{"compound": "In₃Ga₂AsSb₄", "space_group": "#160", "method": "HISS+SOC", "computed minimum direct energy gap [eV]": 0.205}
{"compound": "IrPS", "space_group": "#198", "system": "+1.2% uniaxial deformation along [001]", "method": "PBEsol", "volume per atom [Å³/atom]": 15.0}
{"compound": "Na4Zn", "space_group": "I4/mmm", "method": "HSE06", "remark": "without LO-TO splitting", "highest Γ-point phonon frequency [cm⁻¹]": 131}
{"compound": "Zr₂Ni₂Sn", "space_group": "#65", "system": "(010)-plane biaxial strain: +0.75%", "method": "HSE06", "remark": "without LO-TO splitting", "highest Γ-point phonon frequency [cm⁻¹]": 247}
{"compound": "ScRhCoCd", "space_group": "#44", "method": "r2SCAN", "remark": "doubtful", "volume per atom [Å³/atom]": 16.0}
{"compound": "ZnLaPt₂Al₂", "space_group": "#164", "method": "PBEsol", "lowest optical-branch frequency at the BZ center (negative for an imaginary mode) [cm⁻¹]": 62.78}
{"compound": "LiBaBO₃", "space_group": "#12", "method": "r2SCAN", "remark": "without LO-TO splitting", "highest Γ-point phonon frequency [cm⁻¹]": 1222}
{"compound": "GeSi₅C₂", "space_group": "#38", "system": "P = 4.5 GPa", "method": "GFN1-xTB (tight binding)", "volume per atom [Å³/atom]": 15.9}
{"compound": "double perovskite Ba₂ScSbO₆", "system": "(001)-plane biaxial strain: +0.75%", "method": "PBEsol", "volume per atom [Å³/atom]": 13.9}
{"compound": "InGa₂P₂As", "space_group": "#1", "method": "PBEsol", "maximum zone-centre phonon frequency ω_max of the modelled cell [cm⁻¹]": 358.1, "E_mix (ref. Ga₃P₂As and In₃P₂As, both C222) [meV per atom]": 13.90, "hole conductivity effective mass (directional harmonic mean) [mₑ]": 0.146}
{"compound": "SrIrSi", "space_group": "#129", "method": "LDA", "remark": "doubtful: it relaxed to a cell whose proportions differ from the given one's by over 8%", "volume per atom [Å³/atom]": 22.1}
{"compound": "Co₅Ge", "space_group": "#10", "method": "PBEsol", "remark": "doubtful: it relaxed to a cell whose proportions differ from the given one's by over 8%", "computed energy gap [eV]": 0.00}